When Si2Cl6(ads) on a-InGaZnO4, OH site density 6.9 /nm² (coverage 0.86 per nm², reacted: split into Si2Cl5 (on O) and Cl (on Ga), 1 Si-Cl bond opened) is calculated with RPBE-D3//r²SCAN+rVV10 (remark: not checked against measurements; one small patch, and a learned potential made the glass; the surface is metastable, as it has a lower form; other products may be lower), the reactive adsorption energy relative to the gas-phase molecule (negative = exothermic) is -2.20 eV.
We ran RPBE-D3//r²SCAN+rVV10 on SiH4 adsorbed on the clean m-ZrO2(-111) surface (coverage 0.75 per nm², reacted: split into SiH3 (on O) and H (on Zr), 1 Si-H bond opened) (remark: not checked against measurements; other products may be lower) and found that its reactive adsorption energy relative to the gas-phase molecule (negative = exothermic) is -0.46 eV.
When 3-hexyne adsorbed on amorphous Si3N4 with 4.3 NH2 and 4.3 NH per nm² (coverage 0.86 per nm², reacted: 1 of its C on 1 N, 1 of its C on 1 Si, inserted into a surface bond, and in the surface 1 Si-N bond opened) is calculated with RPBE-D3//r²SCAN+rVV10 (remark: not checked against measurements; one small patch, and a learned potential made the glass; the surface is metastable, as it has a lower form; other products may be lower), the reactive adsorption energy relative to the gas-phase molecule (negative = exothermic) is -1.50 eV.
When Hf(MeCp)2Me(OMe) adsorbed on bare RuO2(110) (coverage 0.85 per nm², reacted: its Hf on 1 O, rearranged, and in the adsorbate 4 Hf-C bonds opened and 1 C-C bond formed) is calculated with r²SCAN+rVV10 (remark: this method missed its lab check; the slab's magnetism is unchecked; the slab's magnetism is probably much exaggerated; other products may be lower), the reactive adsorption energy relative to the gas-phase molecule (negative = exothermic) is -3.28 eV.
When H2Se/Ge(100)-p(2×2), clean surface with buckled dimers (coverage 0.78 per nm², reacted: split into SeH (on Ge) and H (on Ge), 1 Se-H bond opened) is calculated with r²SCAN+rVV10 (remark: this method missed its lab check; other products may be lower), the reactive adsorption energy relative to the gas-phase molecule (negative = exothermic) is -1.76 eV.
When Zr(NEtMe)4 adsorbed on amorphous Al2O3 with 7.2 OH per nm² (coverage 0.45 per nm², reacted: ZrC12H33N4 (with H from the surface, on O)) is calculated with rev-vdW-DF2//r²SCAN+rVV10 (remark: not checked against measurements; one small patch, and a learned potential made the glass; the surface is metastable, as it has a lower form; other products may be lower), the reactive adsorption energy relative to the gas-phase molecule (negative = exothermic) is -2.30 eV.
We ran vdW-DF2 on WOCl4 on unpassivated NiSi(010) in Pnma notation (short axis = b) (coverage 0.89 per nm², reacted: split into WOCl3 (on Ni and Si) and Cl (on Si), 1 W-Cl bond opened) (remark: not checked against measurements; the thin slab distorts; the surface is metastable, as it has a lower form; other products may be lower) and found that its reactive adsorption energy relative to the gas-phase molecule (negative = exothermic) is -2.25 eV.
When AsH3 adsorbed on bare Ir(111) (coverage 0.98 per nm², reacted: split into As (on Ir) and 3 × H (on Ir), 3 As-H bonds opened) is calculated with RPBE (remark: the same calculation in r2SCAN+rVV10 missed its lab check; other products may be lower), the reactive adsorption energy relative to the gas-phase molecule (negative = exothermic) is -2.89 eV.